crystal	space group	functional	remark	result
CoHfF₆	R-3	DFT-r2SCAN	doubtful: the cell isn't fully relaxed	enthalpy of formation -3.4 eV per atom
Ta4ReWTiMn	Pmm2	PET-OMat-S (machine-learned potential)	-	mean atomic volume 16 A^3/atom